DFT results

* interstitial H in amorphous In-Ga oxide (In:Ga = 3:1), charge -1, with H bonded to In at 1.82 Å, In at 1.94 Å, and 2.36 Å from the nearest O: DFT (r2SCAN) (remark: a learned potential made the glass; this method's wavenumbers just missed their lab check) highest-frequency H vibrational mode (harmonic) 1654 cm⁻¹, H Bader charge -0.43 e
* gaseous Zn(GeH3)Cl⁻, doublet, anion of: chloro(germyl)zinc: ωB97X-D3(BJ) Hirshfeld partial charge on zinc -0.03 e, Hirshfeld charge on the germyl ligand -0.46 e, Hirshfeld partial charge on chlorine -0.51 e, Hirshfeld spin population ρ_spin(Zn) 0.71, Hirshfeld spin population on the germyl ligand 0.22, Hirshfeld spin population ρ_spin(Cl) 0.07
* ThCr2Si2-type SrCo2Si2 (space group I4/mmm), r2SCAN structure: r²SCAN + Boltzmann transport with a constant mean free path (remark: this method missed its lab check; the mean Hall coefficient's sign depends on the scattering that is assumed; the bands' parts of the mean Hall coefficient nearly cancel, so unequal scattering could change even its sign) ordinary RH (B ∥ a, B → 0, 295 K) 3.14 ×10⁻¹⁰ m³/C, normal Hall coefficient at 295 K in a weak magnetic field parallel to c (negative for n-type conduction) -8.03 ×10⁻¹⁰ m³/C, ordinary Hall effect (OHE) coefficient averaged over orientations at 295 K (weak field, negative for electrons) -0.584 ×10⁻¹⁰ m³/C
* perovskite phase of LaLuO3, monodomain (001) epilayer at 0 K, 0% equibiaxial strain, Pnma, pseudocubic a ≤ b, fixed-strain boundary conditions: DFT (LDA) (remark: not checked against measurements) lowest eigenvalue of ε(0) 25.2, intermediate principal static dielectric constant 28.6, max. principal static k-value 34.1
* gaseous MoF4Cl2, name: dichlorotetrafluoromolybdenum: r²SCAN-D4//ωB97X-D3(BJ) (remark: not checked against measurements) first vertical ionization energy 11.99 eV, adiabatic IE 11.07 eV, EA (vertical) 3.67 eV, electron affinity (adiabatic) 4.08 eV, anion vertical electron detachment energy (VEDE) 4.19 eV
* Σ3(22-1)/(001)[1-10] asymmetric tilt GB in diamond cubic Ge: DFT-PBEsol (remark: not checked against measurements) interfacial energy of the grain boundary 0.442 J m-2
* interstitial Al in amorphous TaC, seeded in the largest open-volume sites and relaxed, site-averaged: RPBE on r²SCAN geometries (remark: not checked against measurements; a learned potential made the glass; the glass settled further at some sites) solution energy relative to bulk Al -0.33 eV
* cubic NiSi2 (nickel disilicide) (space group No. 225), Ti on the Si site: DFT (r2SCAN) (remark: the real crystal may never be dilute in its defects) relaxation volume V_rel calculated with a supercell of 192 lattice sites 4.0 Å3, distance from the point-defect atom to the closest nickel atom 2.41 Å, Bader charge of the Ti defect atom 1.42 e
* zinc-blende ZnTe, Ge on the Te site: hybrid DFT (HSE06) highest stable charge q 1 e, minimum stable charge state -2 e
* Ir(111) with Pb in a quarter of its top layer: RPBE (remark: the added element's arrangement is assumed) work function φ 3.99 eV
* surface step H2O* + Cl* → HCl* + OH* on the (111) face of molybdenum: harmonic transition-state theory on r²SCAN+rVV10//rev-vdW-DF2 (remark: the same calculation in rev-vdW-DF2 missed its lab check on barriers; freeing the products takes more than this barrier; a lower minimum lies just before the saddle; only an estimate, as no saddle converged; a reactant or product has no intact minimum) log10 of the forward rate coefficient in s⁻¹ per surface site at 200 °C, for unit coverages of the reactants -2.8, log10 of the forward rate coefficient in s⁻¹ per surface site at 300 °C, for unit coverages of the reactants 0.1, log10 of the forward rate coefficient in s⁻¹ per surface site at 400 °C, for unit coverages of the reactants 2.1
* gas-phase dissociative electron attachment e⁻ + Me2S → CH3SCH2 + H⁻, parent molecule: dimethyl sulfide: CCSD(T)//ωB97X-D3(BJ) (remark: not checked against measurements) thermochemical reaction threshold ΔE(0 K) 3.25 eV
* tetragonal BaNb4O6 (space group No. 123), after r2SCAN structural relaxation: r²SCAN + spin-orbit coupling + Boltzmann transport with a constant mean free path (remark: not checked against measurements) transverse Lorentz-force magnetoresistance Δρ/ρ (mean over three axes, B × MFP = 100 T nm) 0.87 %, transverse Lorentz-force magnetoresistance Δρ/ρ (mean over three axes, B × MFP = 1000 T nm) 26 %, longitudinal orbital MR (three-axis average, field × mean free path = 100 T nm) 0.44 %, longitudinal orbital MR (three-axis average, field × mean free path = 1000 T nm) 7.2 %
* gas-phase dissociative ionization e⁻ + ZnCl(NEtMe) → ZnCl⁺ + NEtMe + 2 e⁻: r²SCAN-D4//ωB97X-D3(BJ) (remark: not checked against measurements) thermochemical reaction threshold ΔE(0 K) 11.82 eV
* atomic S adsorbed on Si0.5Ge0.5(100)-(2×1), with one H on each dimer atom, coverage of 0.82 nm⁻²: r²SCAN+rVV10 (remark: one random arrangement of the alloy; a bond of the surface opens) E_def,surf 1.64 eV, interaction energy of the deformed adsorbate and surface -5.94 eV, nonlocal correlation contribution to the adsorption energy (dispersion) -0.13 eV, change in zero-point energy upon adsorption 0.05 eV, highest harmonic vibrational frequency of the adsorbate 506 cm⁻¹
* Si(100)-(2×1), with one H on each dimer atom, etch step (*Si)SiCl3 → *SiCl + SiCl2(g) (SiCl2 leaving; once the site has reacted with 2 HCl), 1.18 nm² cell: RPBE//r²SCAN+rVV10 (remark: not checked against measurements) reaction energy to the adsorbed products, before desorption 0.89 eV
* cyclo[CH2CH2CH2CHCH] adsorbed on Si-terminated PtSi(011) (axes b < a < c): detailed balance with unit sticking on RPBE//rev-vdW-DF2 (remark: the same calculation in rev-vdW-DF2 missed its lab check on binding energies) log₁₀ of the desorption rate coefficient in s⁻¹ at 200 °C 9.1, log₁₀ of the desorption rate coefficient in s⁻¹ at 300 °C 10.7, log₁₀ of the desorption rate coefficient in s⁻¹ at 400 °C 11.7
* metal-insulator-metal stack (amorphous SiO2, Mo(110) electrodes, O excess of 1.8 atoms/nm²), Mo atom (bonded to 1 O at 2.29 Å, 8 Mo at 2.52 to 3.15 Å and 1 Si at 2.60 Å; in the electrode's outer plane) in a stack: DFT (r2SCAN) (remark: one small model of the interface; the stack has a lower, rebuilt form) ground-state QTAIM charge of Mo 0.20 e
* gaseous tetraethoxysilane (Si(OEt)4), C atom (bonded to 3 H and C; one of 4 alike), one molecule in free space: r²SCAN+rVV10 interatomic distance between bonded C and H atoms 1.09 Å, r(C-C) 1.51 Å
* In-substituted wurtzite Al0.83Sc0.17N (12.5% cation-site substitution), zero stress, single Al34Sc8In6N48 SQS, monodomain state: DFT (r2SCAN) (remark: not checked against measurements) stiffness coefficient C11 323 GPa, stiffness coefficient C12 138 GPa, stiffness coefficient C13 119 GPa, stiffness coefficient C33 280 GPa, stiffness coefficient C44 97 GPa
* amorphous Si3N4 with 4.3 NH2 and 4.3 NH per nm², reaction N-H* + HfI4 → N-HfI3* + HI at a full inhibitor layer of acetic acid (bound by AcOH + NH2* → C2H3O2* + NH3; 4.3 per nm²), less one molecule per cell,, 1.16 nm² cell, gas at 10 Pa: transition-state theory on ωB97M-V//r²SCAN+rVV10 (remark: not checked against measurements; its edge-sharing tetrahedra may be unusually reactive; one patch of a glass that a learned potential made; the slab has a lower form; with estimated vibrations) log10 of the net rate per site in s⁻¹ at 150 °C, ignoring competing reactions -8.5, log10 of the net rate per site in s⁻¹ at 250 °C, ignoring competing reactions -4.3, log10 of the net rate per site in s⁻¹ at 350 °C, ignoring competing reactions -1.5
* B1 MgO with 1 substitutional Be on the Mg sublattice per 16-formula-unit supercell, R3m film in (111) orientation, strained 0% along both in-plane directions: DD-PBE0 on r²SCAN+rVV10 geometries (remark: not checked against measurements) calculated band gap 7.93 eV
* gaseous Sn(SiH3)4, name: tetrakis(silyl)tin: r²SCAN-D4//ωB97X-D3(BJ) (remark: not checked against measurements) first vertical ionization energy 8.95 eV, adiabatic IE 8.26 eV, electron affinity (adiabatic) 0.73 eV, anion vertical electron detachment energy (VEDE) 1.84 eV
* monoclinic HfO2 (space group P21/c), C on O's site next to N on O's site, charge 0, spin 1/2, on the O site with 4 Hf at a mean 2.20 Å and the O site with 3 Hf at a mean 2.08 Å, about C1 symmetry, nucleus: O with 3 Hf at 2.02 to 2.14 Å, 2.92 Å from the atom with the most spin: r²SCAN on HSE06 geometries (remark: this charge is never the stable one) net unpaired spin inside the atomic Voronoi polyhedron 0.030 electrons
* filled Re3B-type NPV3: DFT-PBEsol (remark: not checked against measurements) Sharvin conductance per unit area through the (001) plane 0.790 ×10¹⁵ S/m², Sharvin conductance per unit area through the (100) plane 0.771 ×10¹⁵ S/m², Sharvin conductance per unit area through the (010) plane 0.548 ×10¹⁵ S/m², Sharvin conductance per unit area through the (110) plane 0.752 ×10¹⁵ S/m², Sharvin conductance per unit area through the (101) plane 0.798 ×10¹⁵ S/m², Sharvin conductance per unit area through the (011) plane 0.722 ×10¹⁵ S/m²
* bare (100) face of TiN, reaction C6H18NSi2* + H2 → SiMe3(NHSiMe3) + H* at a full inhibitor layer of hexamethyldisilazane (bound by SiMe3(NHSiMe3) → Si2C6H18N* + ½ H2; 1.7 per nm²), 10 Pa gas pressure, 1.78 nm² cell: transition-state theory on optB88-vdW//r²SCAN+rVV10 (remark: r2SCAN+rVV10 missed its lab check on layers' densities and losses) Arrhenius activation energy of the reaction from the adsorbed state at 250 °C 0.50 eV, log10 k_fwd (k_fwd in s⁻¹, adsorbed reactant) at 250 °C 4.6, log10(k_−1/s⁻¹) for the reverse step at 250 °C 8.4, Ea for desorption of the gaseous product (Arrhenius, 250 °C) 1.57 eV, decadic logarithm of the rate constant for release of the gaseous product from the surface in s⁻¹ at 250 °C 5.5, log10 of the reaction probability per surface collision at 250 °C -9.7
* AlB2-type tantalum diboride: TASK (remark: not checked against measurements) a-axis ρ₀λ figure of merit in the constant-mean-free-path approximation 5.89 ×10⁻¹⁶ Ω m², ρλ along the c axis at constant λ 5.52 ×10⁻¹⁶ Ω m², directionally averaged resistivity–mean free path product, constant-λ approximation 5.76 ×10⁻¹⁶ Ω m²
* W at the Σ13 (31-40)[0001] symmetric tilt grain boundary in hcp Ru, substituting for Ru 0.7 Å from the boundary plane, one solute atom per 0.83 nm²: DFT (r2SCAN) (remark: this method missed its lab check) E_seg vs. substitutional solute in bulk Ru (E_seg < 0: segregation favored) -0.34 eV
* CuAu-ordered Ga0.5Al0.5As, C on the Al site, chemically ordered alloy: DFT (r2SCAN) nearest-neighbour C–As distance, charge state +1 2.10 Å, off-center distance of the C dopant, charge state +1 0.01 Å, nearest-neighbour C–As distance, charge state 0 2.14 Å, off-center distance of the C dopant, charge state 0 0.01 Å, nearest-neighbour C–As distance, charge state -1 2.00 Å, off-center distance of the C dopant, charge state -1 1.15 Å
* amorphous SiO2 bearing 4.1 OH groups per square nanometer, Cl atom (bonded to Ta; Cl-Ta 2.33 Å; one of 4 alike) of intact adsorbed TaCl5, surface coverage 0.69 nm⁻²: PBEsol ΔSCF on r²SCAN+rVV10 geometries (remark: its lab check passed, but had no case like this; one small patch, and a learned potential made the glass; the surface is metastable, as it has a lower form) Cl 2p3/2 BE (vs. E_vac of the adsorbate-free surface, one-point calibration to experiment) 204.49 eV
* reaction of [Ti(OH)4(H2O)2] with HCO3⁻ and H⁺ in water to give [Ti(HCO3)(OH)3(H2O)2] and H2O, ligand, in any protonation state: carbonate: ωB97M-V/SMD//B3LYP-D4 with no outer waters and a literature proton hydration energy (remark: not checked against measurements, and ωB97M-V/SMD's mean absolute error on binding constants is 8.1 log units) decimal logarithm of the equilibrium constant K at 25 °C 7.7, standard molar Gibbs energy of reaction at 25 °C -43.8 kJ mol⁻¹
* diamond (carbon), Zn at a substitutional site, +1 charge state with 3 unpaired e⁻: HSE06 (partly with r²SCAN force constants) + T-matrix (remark: not checked against measurements; leaves out scattering by the defect's spin or reorientation; from a small supercell, whose images affect the defect strongly) ν_res for phonon scattering 6.8 THz